DFT results

Formula  Space group  Theory  Absorptive part of the interband relative permittivity at 0.5 eV  Absorptive part of the interband relative permittivity at 0.75 eV  Absorptive part of the interband relative permittivity at 1 eV  Absorptive part of the interband relative permittivity at 1.25 eV  Absorptive part of the interband relative permittivity at 1.5 eV  Absorptive part of the interband relative permittivity at 2 eV
Er6Zn23  #225  r2SCAN  56  46  46  43  41  24